monoclinic HfO2, lanthanum–vacancy defect pair (La_Hf–V_O), charge -2, spin 1/2, on the O site with 3 Hf at a mean 2.08 Å, about C1 symmetry, nucleus: O with 4 Hf at 2.15 to 2.31 Å, 3.96 Å from the atom with the most spin / DD-PBE0 on HSE06 geometries / isotropic part of the ¹⁷O hyperfine tensor: -7.76 MHz / ¹⁷O anisotropic hfi parameter (A∥ − a)/2: -1.95 MHz / CQ(¹⁷O): -0.85 MHz / Voronoi spin population of the atom: 0.027 electrons